Calculated properties

| Formula | System | Theory | Remark | Result |
|---|---|---|---|---|
| H₃PO₄-mediated hydrolytic scission of the Si–O bond in aqueous Si(OH)₃-OHf(OH)₃ (a molecular model of hafnium silicate) | 3 additional explicit water molecules, 1 M etchant, associative mechanism | LC-ωPBE-D3(BJ)/SMD//B3LYP-D4 | this method missed its lab check; includes the metal's uptake of water; the metal may hold too few waters; forms with a further bridge, which can be much lower, were left out | Gibbs energy of the reactant complex relative to the separated reactants (25 °C) -79.5 kJ/mol; Gibbs energy of the first transition state relative to the separated reactants (Si-O forms and H transfer, 25 °C) 2.2 kJ/mol; Gibbs energy of the first intermediate relative to the separated reactants (adduct, 25 °C) -5.0 kJ/mol; Gibbs energy of the second transition state relative to the separated reactants (H transfer, 25 °C) -0.5 kJ/mol; Gibbs energy of the second intermediate relative to the separated reactants (adduct, 25 °C) 1.6 kJ/mol; Gibbs energy of the product complex relative to the separated reactants (25 °C) -72.2 kJ/mol |
| the aqueous cleavage of the Ti-N bond of Ti(OH)3-NHTi(OH)3 (a cluster model of the oxidised surface of a nitride of Ti) by NH2OH (by its O) | 3 further explicit waters, etchant at 1 mol/L, a path on which the metal first binds the new group | ωB97M-V/SMD//B3LYP-D4 | this method missed its lab check; includes the metal's uptake of water; the metal may hold too few waters; forms with a further bridge, which can be much lower, were left out | Gibbs energy of the reactant complex relative to the separated reactants (25 °C) -11.6 kJ/mol; Gibbs energy of the first intermediate relative to the separated reactants (with the bond whole and a new group other than water on the metal, 25 °C) -0.6 kJ/mol; Gibbs energy of the second intermediate relative to the separated reactants (with the bond whole and a new group other than water on the metal, 25 °C) -36.2 kJ/mol; Gibbs energy of the product complex relative to the separated reactants (25 °C) -99.8 kJ/mol |